First-principles data

r²SCAN+rVV10//rev-vdW-DF2 gives Ni(CO)4 adsorbed on (110)-oriented, Al/Ni-terminated NiAl after prior adsorption of 6.4 CO per nm² (lateral cell area: 0.94 nm²) (remark: the same calculation in rev-vdW-DF2 missed its lab check on clean surfaces; an adsorbed state may be short-lived; it binds differently on the clean surface) a shift in adsorption energy vs. the clean surface (positive if weaker) of 1.71 eV.
r²SCAN+rVV10//rev-vdW-DF2 gives AlH(CH3) adsorbed on Al-terminated RuAl(100) precovered with 1.9 dmbd per nm² (1.61 nm² cell, dmbd: 2,3-dimethylbutadiene) (remark: the same calculation in rev-vdW-DF2 missed its lab check on clean surfaces; the program warned about an electronic state; the clean surface's cell may differ in width) a shift in adsorption energy vs. the clean surface (positive if weaker) of -0.45 eV.
RPBE//rev-vdW-DF2 gives HCOO adsorbed on the (10-15) face of ruthenium with an existing adlayer of 1.8 acac/nm² (1.69 nm² cell, acac: acetylacetonate) (remark: the same calculation in rev-vdW-DF2 missed its lab check on clean surfaces; the clean surface's cell may differ in width) a shift in adsorption energy vs. the clean surface (positive if weaker) of 0.17 eV.
RPBE//rev-vdW-DF2 gives H atom adsorbed on Ir(211) precovered with 2.2 methylcyclopentadienyl (MeCp) groups per nm² (lateral cell area: 1.82 nm²) (remark: the same calculation in rev-vdW-DF2 missed its lab check on clean surfaces; the clean surface's cell may differ in width) a shift in adsorption energy vs. the clean surface (positive if weaker) of 0.38 eV.
rev-vdW-DF2 gives AlH3(N(CH3)3) adsorbed on Rh(111) precovered with 2.5 Me-amd per nm² (1.57 nm² cell, Me-amd: N,N'-dimethylacetamidinate) (remark: this method missed its lab check on clean surfaces; it may split as it lands; the clean surface's cell may differ in width) a shift in adsorption energy vs. the clean surface (positive if weaker) of 0.84 eV.
RPBE//rev-vdW-DF2 gives Mo(CH2CHCH2)Cp(CO)2 adsorbed on Mo(321) precovered with 1.8 (Cp) per nm² (lateral cell area: 1.67 nm²) (remark: the same calculation in rev-vdW-DF2 missed its lab check on clean surfaces; an adsorbate's ring lies on the surface, and has nearly left its metal; it may split as it lands; an adsorbed state may be short-lived) a shift in adsorption energy vs. the clean surface (positive if weaker) of 1.17 eV.